Calculated properties

compound & space group & system & functional & remark & ΔE$_{f}$ [eV] \\
\hline
RhPt$_{2}$B & Pmmn, #59 & neutral vacant Rh site, pure-element reservoirs, 32-atom supercell & rev-vdW-DF2 & doubtful: it includes the strain energy of another functional's geometry & 1.2 \\
InGaAl4As6 & Cm & neutral As vacancy (site 1 of 6), 36-atom cell, from the pure elements & r2SCAN+D3(BJ)-ATM & - & 4.3 \\
ordered In$_{0.375}$Ga$_{0.25}$Al$_{0.375}$N & Cmm2, #35 & neutral interstitial H, pure-element reservoirs, 32-atom supercell & r2SCAN & - & 1.8 \\
La$_{5}$ZnPb$_{3}$ & P6$_{3}$/mcm, #193 & neutral Pb-on-Zn antisite defect, pure-element reservoirs, 36-atom supercell & r2SCAN & - & -0.9 \\
MnNi$_{2}$Zn & Fm$\bar{3}$m, #225 & neutral vacant Ni site, pure-element reservoirs, 32-atom supercell & r2SCAN & - & 1.3 \\
Ag$_{7}$Al & P4/mmm, #123 & neutral vacant Ag site (site 3 of 4), supercell size: 32 atoms, chemical potential limit: Ag-rich & PET-OMat-S (machine-learned potential) & - & 0.8 \\
Sr$_{3}$NiPtO$_{6}$ & R$\bar{3}$c, #167 & neutral vacant Sr site, pure-element reservoirs, 44-atom supercell & r2SCAN & - & 7.4 \\
Ti$_{4}$BN$_{2}$ & Cmcm, #63 & neutral vacant N site, pure-element reservoirs, 42-atom supercell & r2SCAN+D3(BJ) & doubtful: it includes the strain energy of another functional's geometry & 4.6 \\